DFT results

1. HfIrCu [Imma], (211)-oriented surface: DFT (r2SCAN) γ_surf 2.11 J/m²
2. ordered GeSe₀.₂S₀.₈ [C2/m]: r2SCAN+rVV10 shear modulus 52 GPa, Young modulus 123 GPa